AlInS3 (R3c), -1% isotropic strain within the (0001) plane by DFT (PBEsol) -> static k value 17.6
HgCd2MgS4 (I-42m) by DFT (PBEsol) (remark: doubtful) -> static k value 10.7
K2MgH4 (I4/mmm) by DFT (PBEsol) -> static k value 7.7
Pb2SrSe3 (Immm) by DFT (PBEsol) -> static k value 52.3
Rb4HClBr2 (P2/m) by DFT (PBEsol) -> static k value 6.8
VLi3SSe3 (R3m) by DFT (PBEsol) -> static k value 4.5
Li2BaSiO4 (lithium barium orthosilicate) (I-42m) by DFT (PBEsol) -> static k value 10.2
GeSiO4 (P-42_1m) by DFT (PBEsol) -> static k value 12.4
MgCuRbS2 (Cmme) by DFT (PBEsol) -> static k value 11.4
hexagonal lithium antimonide, +2.4% isotropic strain within the (0001) plane by DFT (PBEsol) -> static k value 13.1
alpha-UH2O4 by DFT (PBEsol) -> static k value 10.7
UBa2Na2O2S4 (P-1) by DFT (PBEsol) -> static k value 13.9
SnLa2SrO6 (R-3) by DFT (PBEsol) -> static k value 18.7
β-beryllia, (001) biaxial strain, ε∥ = +1%, ε⊥ = 0 by DFT (PBEsol) -> static k value 7.1 [experiment: unstrained BeO (P63mc): static permittivity = 6.8 (ceramic, at 1 MHz)]
HfBa2O4 (I4/mmm), (110) biaxial strain, ε∥ = +1%, ε⊥ = 0 by DFT (PBEsol) -> static k value 36.4
CuAu-ordered Ga2PAs (P-4m2), +2% biaxial strain in the (001) plane by DFT (PBEsol) (remark: doubtful: the k-mesh, or the interpolation on it, may be too coarse) -> static k value 15.0